First-principles data

compound	space group	system	lab value	method	remark	result
WTe₃O₁₂	Pmm2	-	-	rVV10	-	density 6.376 g/cm³; mean distance to the nearest neighbour 1.901 Å; lattice constant a 3.808 Å; lattice constant b 3.871 Å; lattice constant c 13.40 Å; mean distance from the Te site to its 5 nearest neighbours 1.976 Å
Fe₃CoNi₂	Pmmm	external pressure of 2.5 GPa	-	PBE	-	net moment 1.76 μB per atom
sudovikovite (platinum diselenide)	-	-	-	rev-vdW-DF2	doubtful	density of states within about 0.2 eV of the Fermi level 0.241 states/eV per atom; mean Fermi velocity 3.977 10⁵ m/s
wurtzite indium antimonide	-	-	InSb (zincblende, F-43m): bulk modulus 46 GPa	PBE	-	bulk modulus 37 GPa